At the PBEsol level, tetragonal RbNaCdSnS4 [I-4] shows a static dielectric constant of 9.

According to PBEsol, hexagonal Ti2CoS3 [P6322] (remark: not the ground state) has a volume of 14 Å³ per atom.

At the WC level, monoclinic Sr2TlInCl2Br4 [Pm] shows a hole mass (harmonic mean over directions) of 2.140 m_e.

At the PBEsol level, monoclinic Si2N2O [Cc] shows a computed band gap of 4.9 eV.

At the DD-PBE0 level, Cs4Cu4TeSe3 [Cm] shows a computed band gap of 3.4 eV.

At the BEEF-vdW level, trigonal NbWSiC3 [P3m1] shows a density of states within about 0.2 eV of the Fermi level of 0.448 states/eV per atom.

According to PET-MAD-S 1.6 (machine-learned potential), NaMgBi [R-3m] has a formation energy of -0.5 eV per atom.

According to HSE06, trigonal SrPbTeO6 [P312] (+1.5% shear strain between [0001] and [11-20]) has a computed band gap of 3.4 eV.

According to r2SCAN, orthorhombic Ti5Mo3 [Cmmm] has a volume of 16 Å³ per atom.

According to PBEsol, trigonal KAgPbF6 [P312] has a formation energy of -1.9 eV per atom.

At the LDA level, Ru2CoCu [R-3m] shows a density of states within about 0.2 eV of the Fermi level of 1.192 states/eV per atom, a mean Fermi velocity of 3.464 10⁵ m/s and a largest spin moment on one atom of 0.000 μB.

At the rVV10 level, orthorhombic CaZn4Se4Te [Imm2] (remark: doubtful: it includes the strain energy of another functional's geometry) shows a formation energy of -0.8 eV per atom.